We ran r2SCAN on NiRhP in P4/nmm and found that its unscreened plasma energy ħω_pl is 3.2 eV, its v_F,rms is 0.63 ×10⁶ m/s, its sum of the spin-up and spin-down DOS at the Fermi energy is 0.12 per eV per atom, its electron-phonon coupling parameter λ_ep is 0.16, its transport EPC parameter is 0.18 and its λ_tr-weighted median phonon energy is 14 meV.

We ran PBEsol on GdNiAl in P-62m and found that its ω_p for majority-spin electrons is 2.5 eV, its majority-spin DOS at E_F is 0.40 per eV per atom, its majority-spin electron–phonon coupling constant λ is 0.53, its transport e-ph coupling strength of majority-spin electrons is 0.54, its plasma frequency of the minority-spin carriers is 2.1 eV and its minority-spin DOS at E_F is 0.40 per eV per atom.

When YPt2B in P6222 is calculated with r2SCAN, the unscreened plasma energy ħω_pl is 1.6 eV, the v_F,rms is 0.26 ×10⁶ m/s, the sum of the spin-up and spin-down DOS at the Fermi energy is 0.24 per eV per atom, the electron-phonon coupling parameter λ_ep is 0.14, the transport EPC parameter is 0.20 and the λ_tr-weighted median phonon energy is 14 meV.

When A15 Zr3Au is calculated with r2SCAN, the unscreened plasma energy ħω_pl is 3.7 eV, the v_F,rms is 0.34 ×10⁶ m/s, the logarithmic moment ω_ln of the Eliashberg function is 14 meV, the λ-weighted rms phonon frequency √⟨ω²⟩ is 16 meV, the EPC constant λ × second moment of the phonon energy ⟨ω²⟩ is 170 meV² and the λ-weighted median phonon energy is 15 meV.

We ran r2SCAN on B2 YbZn in Pm-3m and found that its unscreened plasma energy ħω_pl is 4.4 eV, its v_F,rms is 0.44 ×10⁶ m/s, its sum of the spin-up and spin-down DOS at the Fermi energy is 0.84 per eV per atom, its electron-phonon coupling parameter λ_ep is 0.15, its transport EPC parameter is 0.21 and its λ_tr-weighted median phonon energy is 14 meV.

We ran r2SCAN on SrPt5 in P6/mmm and found that its unscreened plasma energy ħω_pl is 4.8 eV, its v_F,rms is 0.57 ×10⁶ m/s, its sum of the spin-up and spin-down DOS at the Fermi energy is 0.51 per eV per atom, its electron-phonon coupling parameter λ_ep is 0.33, its transport EPC parameter is 0.36 and its λ_tr-weighted median phonon energy is 9.9 meV.

When Ta3W in P4/mmm is calculated with PBEsol+SOC, the unscreened plasma energy ħω_pl is 8.1 eV, the v_F,rms is 0.63 ×10⁶ m/s, the logarithmic moment ω_ln of the Eliashberg function is 14 meV, the λ-weighted rms phonon frequency √⟨ω²⟩ is 16 meV, the EPC constant λ × second moment of the phonon energy ⟨ω²⟩ is 160 meV² and the λ-weighted median phonon energy is 15 meV.

When CsCl-type LaTl is calculated with PBEsol+SOC, the unscreened plasma energy ħω_pl is 3.3 eV, the v_F,rms is 0.37 ×10⁶ m/s, the sum of the spin-up and spin-down DOS at the Fermi energy is 0.93 per eV per atom, the electron-phonon coupling parameter λ_ep is 0.47, the transport EPC parameter is 0.68 and the λ_tr-weighted median phonon energy is 4.3 meV.

We ran r2SCAN on Zr4AlC2S in P-6m2 and found that its unscreened plasma energy ħω_pl is 3.0 eV, its v_F,rms is 0.50 ×10⁶ m/s, its sum of the spin-up and spin-down DOS at the Fermi energy is 0.22 per eV per atom, its electron-phonon coupling parameter λ_ep is 0.21, its transport EPC parameter is 0.23 and its λ_tr-weighted median phonon energy is 22 meV.

When Nb15Ru in Pm-3m is calculated with r2SCAN, the unscreened plasma energy ħω_pl is 7.1 eV, the v_F,rms is 0.53 ×10⁶ m/s, the logarithmic moment ω_ln of the Eliashberg function is 15 meV, the λ-weighted rms phonon frequency √⟨ω²⟩ is 18 meV, the EPC constant λ × second moment of the phonon energy ⟨ω²⟩ is 330 meV² and the λ-weighted median phonon energy is 18 meV.

We ran r2SCAN on Ba3Al5 in P63/mmc and found that its unscreened plasma energy ħω_pl is 2.5 eV, its v_F,rms is 0.36 ×10⁶ m/s, its sum of the spin-up and spin-down DOS at the Fermi energy is 0.52 per eV per atom, its electron-phonon coupling parameter λ_ep is 0.96, its transport EPC parameter is 0.91 and its λ_tr-weighted median phonon energy is 9.6 meV.

We ran r2SCAN on ZrAgSn2 in P4/nmm and found that its unscreened plasma energy ħω_pl is 4.1 eV, its v_F,rms is 0.53 ×10⁶ m/s, its sum of the spin-up and spin-down DOS at the Fermi energy is 0.48 per eV per atom, its electron-phonon coupling parameter λ_ep is 0.44, its transport EPC parameter is 0.45 and its λ_tr-weighted median phonon energy is 16 meV.